{"compound": "MgBe2N2", "space_group": "P63/mmc", "method": "DFT-r2SCAN", "theoretical energy gap [eV]": 3.09}